{"formula": "monoclinic Si2GeC3", "sg": "Cm", "xc": "GFN1-xTB (tight binding)", "remark": "doubtful: it includes the strain energy of another functional's geometry", "energy relative to the composition-weighted average of SiC and GeC in their P63mc forms [meV atom⁻¹]": -74.75}
{"formula": "SiGeC2", "sg": "Cm", "xc": "GFN1-xTB (tight binding)", "remark": "doubtful: it includes the strain energy of another functional's geometry", "energy relative to the composition-weighted average of SiC and GeC in their P63mc forms [meV atom⁻¹]": -87.57}
{"formula": "monoclinic ordered Si0.25Ge0.75C", "sg": "Cm", "xc": "PET-OMat-S (machine-learned potential)", "energy relative to the composition-weighted average of SiC and GeC in their P63mc forms [meV atom⁻¹]": 9.836}